DFT (r2SCAN) run on Sr2Zn4Ga3Sn (P-4m2) finished: formation energy per atom = -0.39 eV atom⁻¹
r2SCAN+rVV10 run on Rb6AlSb3 (P21/m, #11) finished: formation energy per atom = -0.57 eV atom⁻¹
DFT (r2SCAN) run on Sr2Pd3O8 (C2/m, #12) finished: formation energy per atom = -1.39 eV atom⁻¹
DFT (r2SCAN) run on Ti6FeIr (I4/mmm, #139) finished: formation energy per atom = -0.30 eV atom⁻¹
DFT (r2SCAN) run on Zr3Co2Si4 (C2/m, #12) finished: formation energy per atom = -0.81 eV atom⁻¹
DFT (r2SCAN) run on Cs2YCu3F12 (C2/m) finished: formation energy per atom = -2.69 eV atom⁻¹
r2SCAN+rVV10 run on NpAsTe (P21/m, #11) finished: formation energy per atom = -1.14 eV atom⁻¹
r2SCAN+U+rVV10 run on FePoBr6 (P-1, #2) finished: formation energy per atom = -0.60 eV atom⁻¹
r2SCAN+U run on Mg6ZnMnO8 (P4/mmm, #123) finished: formation energy per atom = -2.72 eV atom⁻¹
r2SCAN+rVV10 run on NaAuUTe3 (Cmcm, #63) finished: formation energy per atom = -0.83 eV atom⁻¹
DFT (r2SCAN) run on TaVAl2 (I4/mmm) finished: formation energy per atom = -0.27 eV atom⁻¹
DFT (r2SCAN) run on Mg3WPd12 (P4/mmm) finished: formation energy per atom = -0.37 eV atom⁻¹
r2SCAN+U run on MgFeAlO4 (P4122) finished: formation energy per atom = -2.68 eV atom⁻¹
r2SCAN+rVV10 run on Na2TlNbBr8 (P-1) finished: formation energy per atom = -1.20 eV atom⁻¹
DFT (r2SCAN) run on Mg2Ir2Ga (Immm, #71) finished: formation energy per atom = -0.49 eV atom⁻¹
DFT (r2SCAN) run on Zr4NiGe (I422, #97) finished: formation energy per atom = -0.51 eV atom⁻¹